Simulation summary

Compound  Case  Theory  Shortest bond length Rh-Rh [Å]  Longest bond length Rh-Rh [Å]  Bond length Rh-Cl (to the adsorbate) [Å]  Bond length Rh-Ta (to the adsorbate) [Å]
bare Rh(111)  surface Rh atom (bonded to 9 Rh, and to Cl and Ta of the adsorbate; 0.2 Å above the adsorbate-free surface's top heavy atom; one of 2 alike) beside intact adsorbed TaCl5, coverage 1.01 per nm²  r2SCAN+rVV10  2.66  2.82  2.39  2.79